Calculated properties

Task: estimate the r2SCAN+rVV10 result for Na3Mn2ZnP3 in P3m1, #156.
Answer: mean atomic volume 20.0 A^3/atom

Q: What does PBE give for Cu2B3PS4 in I-4m2?
A: The ρ_calc is 3.82 g/cm3, the formation energy with respect to competing phases is 85 meV atom⁻¹ and the E_coh per atom is 4.43 eV/atom.